We ran rigid-ion Morse (force field) on Mg3MnO4 in Pm-3m (+2% biaxial strain in the (001) plane) and found that its volume is 10 Å^3/atom.